| crystal | space group | case | method | remark | result |
|---|---|---|---|---|---|
| (001)-oriented Ga2Pt4Sr surface | P4_2/mnm | 10.0 Å slab | r2SCAN meta-GGA | doubtful | near-Fermi-level density of states (DOS, window half-width ≈ 0.2 eV) 0.344 states/eV per atom |
| (110)-oriented NiMoTi4 surface | P4/mmm | 8.7 Å slab | DFT (PBEsol) | - | near-Fermi-level density of states (DOS, window half-width ≈ 0.2 eV) 1.354 states/eV per atom |
| (101)-oriented SnAuNi2 surface | I4/mmm | 13.2 Å slab | vdW-DF3-opt1 | - | near-Fermi-level density of states (DOS, window half-width ≈ 0.2 eV) 0.596 states/eV per atom |
| (100)-oriented Au4Pd2Ti surface | C2/m | 4.5 Å slab | r2SCAN meta-GGA | - | near-Fermi-level density of states (DOS, window half-width ≈ 0.2 eV) 0.601 states/eV per atom |
| (100)-oriented Ni3V2 surface | Cmcm | 12.6 Å slab | r2SCAN meta-GGA | - | near-Fermi-level density of states (DOS, window half-width ≈ 0.2 eV) 0.783 states/eV per atom; spin polarization near the Fermi level 8.01 %; largest local spin magnetic moment μ_spin 1.108 μ_B |
| Ti4RuFe3 | P4/mmm | (110) surface, 6.3 Å film | DFT (PBEsol) | - | near-Fermi-level density of states (DOS, window half-width ≈ 0.2 eV) 1.007 states/eV per atom; spin polarization near the Fermi level -36.26 %; largest local spin magnetic moment μ_spin 1.120 μ_B |
| (101)-oriented Ir2BaAs2 surface | I4/mmm | 15.4 Å slab | r2SCAN+D3(BJ)-ATM+SOC | - | near-Fermi-level density of states (DOS, window half-width ≈ 0.2 eV) 0.380 states/eV per atom |
| (11-20)-oriented Au2InSb surface | R-3m | 4.2 Å slab | r2SCAN meta-GGA | doubtful | near-Fermi-level density of states (DOS, window half-width ≈ 0.2 eV) 0.256 states/eV per atom |
| (100)-oriented RhIrGe4 surface | I4_1/amd | 8.3 Å slab | r2SCAN meta-GGA | - | near-Fermi-level density of states (DOS, window half-width ≈ 0.2 eV) 0.481 states/eV per atom |
| (110)-oriented Al5Co4Ta surface | P4/mmm | 4.0 Å slab | DFT (PBEsol) | - | near-Fermi-level density of states (DOS, window half-width ≈ 0.2 eV) 1.226 states/eV per atom |
| (110)-oriented ZnAgAu2 surface | P4/mmm | 8.3 Å slab | WC | doubtful | near-Fermi-level density of states (DOS, window half-width ≈ 0.2 eV) 0.314 states/eV per atom |
| (10-10)-oriented BiInO2 surface | R-3m | 8.7 Å slab | DFT-LDA | - | near-Fermi-level density of states (DOS, window half-width ≈ 0.2 eV) 0.210 states/eV per atom |
| (010)-oriented W5V4 surface | C2/m | 6.5 Å slab | DFT (PBEsol) | - | near-Fermi-level density of states (DOS, window half-width ≈ 0.2 eV) 1.138 states/eV per atom |
| (010)-oriented Ba6NO3F2 surface | C2/m | 11.7 Å slab | r2SCAN meta-GGA | - | near-Fermi-level density of states (DOS, window half-width ≈ 0.2 eV) 0.316 states/eV per atom |
| Ni2V4P3 | - | (010) surface slab, ~10 Å slab cut parallel to {10-10} of the hexagonal parent structure, with Ta occupying the outermost V sites | HSE06 hybrid DFT | - | near-Fermi-level density of states (DOS, window half-width ≈ 0.2 eV) 0.459 states/eV per atom |
| Sc2IrO6 | P42/mnm | (001) surface, 4.7 Å film | DFT (PBEsol) | - | near-Fermi-level density of states (DOS, window half-width ≈ 0.2 eV) 0.712 states/eV per atom |
| (11-20)-oriented Rh2Ir7 surface | P-31m | 4.7 Å slab | HSE06 hybrid DFT | - | near-Fermi-level density of states (DOS, window half-width ≈ 0.2 eV) 0.863 states/eV per atom |
| (010)-oriented Sc4CN surface | C2/m | 8.1 Å slab | r2SCAN meta-GGA | - | near-Fermi-level density of states (DOS, window half-width ≈ 0.2 eV) 0.881 states/eV per atom |
| HfMo2Ga2 | - | (100) film, about 10 Å thick (on the ordered crystal's own axes) | r2SCAN meta-GGA | - | near-Fermi-level density of states (DOS, window half-width ≈ 0.2 eV) 0.652 states/eV per atom |
| (11-20)-oriented Al4Cu2Ti surface | R3m | 7.0 Å slab | rev-vdW-DF2 | - | near-Fermi-level density of states (DOS, window half-width ≈ 0.2 eV) 0.568 states/eV per atom |
| (11-20)-oriented AlCu6 surface | R-3m | 3.9 Å slab | DFT (PBEsol) | - | near-Fermi-level density of states (DOS, window half-width ≈ 0.2 eV) 0.385 states/eV per atom |
| (110)-oriented Zn4TaZr5 surface | P4/mmm | 7.1 Å slab | DFT (PBEsol) | - | near-Fermi-level density of states (DOS, window half-width ≈ 0.2 eV) 1.099 states/eV per atom |
| (110)-oriented NiZrHf2 surface | P4/mmm | 4.5 Å slab | WC | - | near-Fermi-level density of states (DOS, window half-width ≈ 0.2 eV) 1.100 states/eV per atom |
| (001)-oriented In2Ba4O surface | I4_1/amd | 15.2 Å slab | DFT (PBEsol) | - | near-Fermi-level density of states (DOS, window half-width ≈ 0.2 eV) 1.059 states/eV per atom |
| (100)-oriented Al2Sc2La surface | P4/mbm | 8.5 Å slab | r2SCAN meta-GGA | - | near-Fermi-level density of states (DOS, window half-width ≈ 0.2 eV) 1.144 states/eV per atom |
| Mo2WTaC4 | P3m1 | - | DFT (PBEsol) | - | near-Fermi-level density of states (DOS, window half-width ≈ 0.2 eV) 0.339 states/eV per atom; G_Hill 226.3 GPa; polycrystalline Young's modulus (Hill) 562.4 GPa; c11 613.2 GPa; c12 249.0 GPa; c13 171.2 GPa |
| Ga2HfY2 | - | (100) surface slab, thickness ≈ 14 Å, indices referred to the ordered cell, Pb substituted for the outermost Ga | HSE06 hybrid DFT | - | near-Fermi-level density of states (DOS, window half-width ≈ 0.2 eV) 0.780 states/eV per atom |
| (10-10)-oriented MoW4Ta surface | P-3m1 | 11.7 Å slab | HSE06 hybrid DFT | - | near-Fermi-level density of states (DOS, window half-width ≈ 0.2 eV) 0.454 states/eV per atom |
| (001)-oriented Pd2Mo3N surface | P4_132 | 8.5 Å slab | HSE03 | - | near-Fermi-level density of states (DOS, window half-width ≈ 0.2 eV) 0.601 states/eV per atom |
| Hf3Al2 | P42/mnm | (100) surface, 7.5 Å film | HISS | - | near-Fermi-level density of states (DOS, window half-width ≈ 0.2 eV) 0.721 states/eV per atom |
| SnSr4P | P4/mmm | - | r2SCAN meta-GGA | - | near-Fermi-level density of states (DOS, window half-width ≈ 0.2 eV) 0.410 states/eV per atom |
| (110)-oriented Rh2MgSi surface | Fm-3m | 8.4 Å slab | r2SCAN meta-GGA | - | near-Fermi-level density of states (DOS, window half-width ≈ 0.2 eV) 0.438 states/eV per atom |